Simulation summary

compound	case	functional	remark	result
the reaction AlH3(N(CH3)3)* → AlH2(N(CH3)3)* + H* on Al-terminated θ-CuAl2(001) precovered with 2.2 Me-amd per nm²	1.83 nm² cell, Me-amd: N,N'-dimethylacetamidinate	harmonic transition-state theory on rev-vdW-DF2	this method missed its lab check on clean surfaces' barriers; the layer has a lower arrangement that the search missed; the layer rearranges into a higher form than its reference, and a lower one may exist; may be too fast, as any rise to the separated fragments isn't counted	log10 of the forward rate constant in s⁻¹ at 200 °C 5.1; log10 of the forward rate constant in s⁻¹ at 300 °C 6.6; log10 of the forward rate constant in s⁻¹ at 400 °C 7.7; log10 of the reactive uptake coefficient at 300 °C, excluding site blocking by the layer -1.6
reaction Rh(hfac)(CO)2* + O* → Rh(CF3C(O)CC(CF3)O)(CO)2* + OH* on Rh(100)	hfac: hexafluoroacetylacetonate	harmonic transition-state theory on RPBE//rev-vdW-DF2	the barrier may be too low, as DFT didn't follow the whole path	log10(k$_{f}$/s⁻¹) at 200 °C, per site at unit coverages 0.6; log10(k$_{f}$/s⁻¹) at 300 °C, per site at unit coverages 2.7; log10(k$_{f}$/s⁻¹) at 400 °C, per site at unit coverages 4.2; log10 of the reverse rate constant in s⁻¹ at 300 °C, per site at unit coverages 2.9
decomposition of adsorbed SiHCl$_{3}$ to adsorbed SiHCl$_{2}$ and adsorbed Cl on silicon-terminated CoSi$_{2}$(111) with 16.1 preadsorbed silicon atoms per square nanometer	in-plane cell area 1.12 nm²	harmonic transition-state theory on optB88-vdW//rev-vdW-DF2	the same calculation in rev-vdW-DF2 missed its lab check on clean surfaces' barriers	log10 of the forward rate constant in s⁻¹ at 200 °C 5.7; log10 of the forward rate constant in s⁻¹ at 300 °C 6.8; log10 of the forward rate constant in s⁻¹ at 400 °C 7.7; log10 of the reverse rate constant in s⁻¹ at 300 °C, per site at unit coverages -0.3; log10 of the probability of reaction per surface impingement from the gas at 300 °C -5.4
the reaction cyclo[CCH2CH2CHCHCH2CH2CH]* + O* → cyclo[CCCH2CH2CHCHCH2CH2]* + OH* on Ir(100)	-	harmonic transition-state theory on RPBE//rev-vdW-DF2	-	log10(k$_{f}$/s⁻¹) at 200 °C, per site at unit coverages 10.6; log10(k$_{f}$/s⁻¹) at 300 °C, per site at unit coverages 11.0; log10(k$_{f}$/s⁻¹) at 400 °C, per site at unit coverages 11.4; log10 of the reverse rate constant in s⁻¹ at 300 °C, per site at unit coverages 4.8
*Hf(NH$_{3}$)I → *Hf(NH$_{2}$)I + *H on the Hf/N-terminated HfN(100) facet	-	harmonic transition-state theory on rev-vdW-DF2	this method missed its lab check on barriers; the barrier may be too low, as DFT didn't follow the whole path	log10 of the forward rate constant in s⁻¹ at 200 °C 9.7; log10 of the forward rate constant in s⁻¹ at 300 °C 10.1; log10 of the forward rate constant in s⁻¹ at 400 °C 10.4; log10 of the reverse rate constant in s⁻¹ at 300 °C, per site at unit coverages -5.3
reaction of adsorbed Ru(CO)$_{4}$ with adsorbed O to give adsorbed Ru(CO)$_{3}$ and adsorbed CO$_{2}$ on Ru(0001) pre-covered with 10.1 O atoms per nm²	in-plane cell area 1.59 nm²	harmonic transition-state theory on RPBE//rev-vdW-DF2	a ligand is bound by another atom than usual; the barrier may be too high, as the path starts above the reactants' lowest state; the barrier may be too low, as DFT didn't follow the whole path; DFT didn't follow the whole path; may be too fast, as any rise to the separated fragments isn't counted	log10(k$_{f}$/s⁻¹) at 200 °C, per site at unit coverages -8.5; log10(k$_{f}$/s⁻¹) at 300 °C, per site at unit coverages -4.5; log10(k$_{f}$/s⁻¹) at 400 °C, per site at unit coverages -1.7
reaction ZrI4* + Al* → ZrI3* + AlI* on Al-terminated D023-ZrAl3(110)	-	harmonic transition-state theory on RPBE//rev-vdW-DF2	the saddle is only one stage's, and another may be higher; DFT didn't follow the whole path	log10(k$_{f}$/s⁻¹) at 200 °C, per site at unit coverages 6.2; log10(k$_{f}$/s⁻¹) at 300 °C, per site at unit coverages 7.4; log10(k$_{f}$/s⁻¹) at 400 °C, per site at unit coverages 8.2; log10 of the reverse rate constant in s⁻¹ at 300 °C, per site at unit coverages 8.8
AlHCl2* → AlCl2* + H* on the Al-terminated NiAl(100) surface	-	harmonic transition-state theory on r2SCAN+rVV10//rev-vdW-DF2	the same calculation in rev-vdW-DF2 missed its lab check on barriers	log10 of the forward rate constant in s⁻¹ at 200 °C 8.4; log10 of the forward rate constant in s⁻¹ at 300 °C 9.2; log10 of the forward rate constant in s⁻¹ at 400 °C 9.8; log10 of the reverse rate constant in s⁻¹ at 300 °C, per site at unit coverages 8.8; log10 of the probability of reaction per surface impingement from the gas at 300 °C 0.0
the reaction MoF6* + SiI3* → MoF5* + SiFI3* on Mo/Si-terminated tetragonal MoSi2(110)	-	harmonic transition-state theory on rev-vdW-DF2	this method missed its lab check on barriers; the path may rise further; only an estimate, as no saddle converged	log10(k$_{f}$/s⁻¹) at 200 °C, per site at unit coverages 9.0; log10(k$_{f}$/s⁻¹) at 300 °C, per site at unit coverages 9.7; log10(k$_{f}$/s⁻¹) at 400 °C, per site at unit coverages 10.2; log10 of the reverse rate constant in s⁻¹ at 300 °C, per site at unit coverages -7.2
reaction Pt(CH3)2(CO)2* → Pt(CH3)2(CO)* + CO* on Si-terminated PtSi(011) (axes b < a < c) precovered with 5.7 Cl per nm²	in-plane cell area 1.58 nm²	harmonic transition-state theory on r2SCAN+rVV10//rev-vdW-DF2	the same calculation in rev-vdW-DF2 missed its lab check on clean surfaces' barriers; the surface itself rearranges; may be too fast, as any rise to the separated fragments isn't counted	log10 of the forward rate constant in s⁻¹ at 200 °C 0.1; log10 of the forward rate constant in s⁻¹ at 300 °C 2.5; log10 of the forward rate constant in s⁻¹ at 400 °C 4.1
the reaction SiH2I2* → SiHI2* + H* on Si-terminated Mo3Si(110) precovered with 17.0 O per nm²	1.35 nm² cell	harmonic transition-state theory on rev-vdW-DF2	this method missed its lab check on clean surfaces' barriers; the surface itself rearranges; the layer rearranges into a lower form than its reference; it may split as it lands; the layer has a lower arrangement that the search missed; the barrier may be too high, as the path starts above the reactants' lowest state; the saddle has no imaginary mode on a rigid slab; counts from the reactant's rearranged layer; the top may be too high, as its layer is in a higher form than the reactant's; the search may have missed a lower arrangement of the layer; may include a further rebuilding of the surface; the saddle is mainly another motion than the bond's breaking	log10 of the forward rate constant in s⁻¹ at 200 °C -1.9; log10 of the forward rate constant in s⁻¹ at 300 °C 0.6; log10 of the forward rate constant in s⁻¹ at 400 °C 2.3
Mo(CH2CHCH2)(CO)2* → Mo(CO)2* + CH2CHCH2* on Mo(111)	-	harmonic transition-state theory on rev-vdW-DF2	this method missed its lab check on barriers; the barrier may be far too high, as the path may not begin at the reactant's lowest pose	log10 of the forward rate constant in s⁻¹ at 200 °C 6.6; log10 of the forward rate constant in s⁻¹ at 300 °C 8.0; log10 of the forward rate constant in s⁻¹ at 400 °C 8.9; log10 of the reverse rate constant in s⁻¹ at 300 °C, per site at unit coverages 10.4
reaction Ni(CH2CHCH2)(Cp)* → Ni(CH2CCH2)(Cp)* + H* on Ni-terminated δ-Ni2Si(100) (axes b < a < c) precovered with 7.6 H per nm²	in-plane cell area 1.05 nm²	harmonic transition-state theory on r2SCAN+rVV10//rev-vdW-DF2	the same calculation in rev-vdW-DF2 missed its lab check on clean surfaces' barriers; the layer rearranges into a higher form than its reference, and a lower one may exist; an adsorbate's ring lies on the surface, and has nearly left its metal; the surface itself rearranges; only an estimate, as no saddle converged; may be too fast, as any rise to the separated fragments isn't counted	log10 of the forward rate constant in s⁻¹ at 200 °C 4.0; log10 of the forward rate constant in s⁻¹ at 300 °C 5.6; log10 of the forward rate constant in s⁻¹ at 400 °C 6.8
CH$_{3}$C(O)CHC(CH$_{2}$)O* → CH$_{3}$CCHC(CH$_{2}$)O* + O* step on the (001) face of Al/Cu-terminated η2-CuAl, indexed with b < c < a	-	harmonic transition-state theory on RPBE//rev-vdW-DF2	-	log10 of the forward rate constant in s⁻¹ at 200 °C -6.6; log10 of the forward rate constant in s⁻¹ at 300 °C -3.4; log10 of the forward rate constant in s⁻¹ at 400 °C -1.1; log10 of the reverse rate constant in s⁻¹ at 300 °C, per site at unit coverages -4.0
the reaction Ru(C6H6)(chd)* → Ru(C6H6)* + chd* on Al-terminated RuAl(100) precovered with 14.9 Al per nm²	1.61 nm² cell, chd: 1,3-cyclohexadiene	harmonic transition-state theory on optB88-vdW//rev-vdW-DF2	the same calculation in rev-vdW-DF2 missed its lab check on clean surfaces' barriers; the barrier may be too high, as the path starts above the reactants' lowest state; the layer is metastable; no saddle, and the path may rise further; may be too fast, as any rise to the separated fragments isn't counted	log10 of the forward rate constant in s⁻¹ at 200 °C -19.2; log10 of the forward rate constant in s⁻¹ at 300 °C -13.5; log10 of the forward rate constant in s⁻¹ at 400 °C -9.6; log10 of the probability of reaction per surface impingement from the gas at 300 °C -22.6
reaction NiCp(NO)* → Ni(NO)* + (Cp)* on Si-terminated NiSi2(111) precovered with 15.6 Ni per nm²	in-plane cell area 1.15 nm²	harmonic transition-state theory on RPBE//rev-vdW-DF2	the surface itself rearranges; may be too fast, as any rise to the separated fragments isn't counted	log10 of the forward rate constant in s⁻¹ at 200 °C 5.1; log10 of the forward rate constant in s⁻¹ at 300 °C 6.4; log10 of the forward rate constant in s⁻¹ at 400 °C 7.3; log10 of the probability of reaction per surface impingement from the gas at 300 °C -3.2
the reaction Ni(tmeda)Cl2* + AlI3* → Ni(tmeda)Cl* + AlClI3* on Al-terminated Ni2Al3(10-11)	tmeda: tetramethylethylenediamine	harmonic transition-state theory on rev-vdW-DF2	this method missed its lab check on barriers; further bonds break past the saddle	log10(k$_{f}$/s⁻¹) at 200 °C, per site at unit coverages 9.8; log10(k$_{f}$/s⁻¹) at 300 °C, per site at unit coverages 10.3; log10(k$_{f}$/s⁻¹) at 400 °C, per site at unit coverages 10.7
the reaction Al(CH3)2Cl* → Al(CH3)2* + Cl* on Al/Ir-terminated IrAl(110) precovered with 9.8 F per nm²	1.02 nm² cell	harmonic transition-state theory on rev-vdW-DF2	this method missed its lab check on clean surfaces' barriers; the surface itself rearranges; the layer rearranges into a higher form than its reference, and a lower one may exist; an adsorbed state may be short-lived; it may split as it lands; the layer has a lower arrangement that the search missed; the saddle has no imaginary mode on a rigid slab; the search may have missed a lower arrangement of the layer; may include a further rebuilding of the surface; may be too fast, as any rise to the separated fragments isn't counted	log10 of the forward rate constant in s⁻¹ at 200 °C 11.5; log10 of the forward rate constant in s⁻¹ at 300 °C 11.6; log10 of the forward rate constant in s⁻¹ at 400 °C 11.7
W(CH$_{3}$)$_{6}$* → W(CH$_{2}$)(CH$_{3}$)$_{5}$* + H* on I-precovered, Si-terminated tetragonal WSi$_{2}$(112) (4.8 I/nm²)	in-plane cell area 1.24 nm²	harmonic transition-state theory on optB88-vdW//rev-vdW-DF2	the same calculation in rev-vdW-DF2 missed its lab check on clean surfaces' barriers; the surface itself rearranges; the layer rearranges into a higher form than its reference, and a lower one may exist; a lower path, on which other bonds change too, may exist; only an estimate, as no saddle converged; may be too fast, as any rise to the separated fragments isn't counted	log10 of the forward rate constant in s⁻¹ at 200 °C -13.0; log10 of the forward rate constant in s⁻¹ at 300 °C -8.7; log10 of the forward rate constant in s⁻¹ at 400 °C -5.6; log10 of the reactive uptake coefficient at 300 °C, excluding site blocking by the layer -20.9
H-loss step CH$_{3}$CHCH$_{2}$* → CH$_{3}$CHCH* + H* on the ScSi(010) slab (Sc/Si-terminated, bulk cell edges c < a < b)	-	harmonic transition-state theory on r2SCAN+rVV10//rev-vdW-DF2	the same calculation in rev-vdW-DF2 missed its lab check on barriers	log10 of the forward rate constant in s⁻¹ at 200 °C 5.2; log10 of the forward rate constant in s⁻¹ at 300 °C 6.7; log10 of the forward rate constant in s⁻¹ at 400 °C 7.8; log10 of the reverse rate constant in s⁻¹ at 300 °C, per site at unit coverages 5.1; log10 of the probability of reaction per surface impingement from the gas at 300 °C -2.5
cleavage of iodine from surface-bound SiBrI$_{2}$, with SiBrI and I both staying adsorbed, on Mo$_{5}$Si$_{3}$(110) terminated by silicon	-	harmonic transition-state theory on r2SCAN+rVV10//rev-vdW-DF2	the same calculation in rev-vdW-DF2 missed its lab check on barriers; the saddle is mainly another motion than the bond's breaking; further bonds break past the saddle	log10 of the forward rate constant in s⁻¹ at 200 °C 11.1; log10 of the forward rate constant in s⁻¹ at 300 °C 11.4; log10 of the forward rate constant in s⁻¹ at 400 °C 11.6; log10 of the reverse rate constant in s⁻¹ at 300 °C, per site at unit coverages 1.1
reaction ScCp2Cl* → ScCp2* + Cl* on Al/Sc-terminated Al3Sc(111) precovered with 6.9 CH3 per nm²	in-plane cell area 2.03 nm²	harmonic transition-state theory on r2SCAN+rVV10//rev-vdW-DF2	the same calculation in rev-vdW-DF2 missed its lab check on clean surfaces' barriers; may be too fast, as any rise to the separated fragments isn't counted	log10 of the forward rate constant in s⁻¹ at 200 °C 0.1; log10 of the forward rate constant in s⁻¹ at 300 °C 2.2; log10 of the forward rate constant in s⁻¹ at 400 °C 3.7; log10 of the reactive uptake coefficient at 300 °C, excluding site blocking by the layer -8.8
process Mo(NH$_{3}$)I$_{2}$(a) → Mo(NH$_{2}$)(HI)I(a) on a β-Mo$_{2}$N(001) slab terminated by Mo/N	-	harmonic transition-state theory on optB88-vdW//rev-vdW-DF2	the same calculation in rev-vdW-DF2 missed its lab check on barriers; the barrier may be far too high, as the path may not begin at the reactant's lowest pose; only an estimate, as no saddle converged	log10 of the forward rate constant in s⁻¹ at 200 °C -10.1; log10 of the forward rate constant in s⁻¹ at 300 °C -5.9; log10 of the forward rate constant in s⁻¹ at 400 °C -2.9; log10 k$_{b}$(300 °C) in s⁻¹, backward reaction 3.6
loss of one H atom from adsorbed CH$_{3}$NH to the Pt(111) surface, leaving CH$_{2}$NH* and H*	-	harmonic transition-state theory on RPBE//rev-vdW-DF2	-	log10 of the forward rate constant in s⁻¹ at 200 °C 8.0; log10 of the forward rate constant in s⁻¹ at 300 °C 8.9; log10 of the forward rate constant in s⁻¹ at 400 °C 9.6; log10 of the reverse rate constant in s⁻¹ at 300 °C, per site at unit coverages 8.1